When PN2F5 (space group #1) is calculated with PBEsol+D3 (remark: doubtful), the me* is 3.05 m_0. We ran r2SCAN-L on HfSn2SiO8 (space group #25) and found that its me* is 0.33 m_0. When Hg3Cd5S7Se (space group #156) (on the lattice of Hg3Zn5S7Se) is calculated with BEEF-vdW, the me* is 0.09 m_0. When AuNbN2 (space group #166) is calculated with DFT-r2SCAN (remark: doubtful), the me* is 0.13 m_0.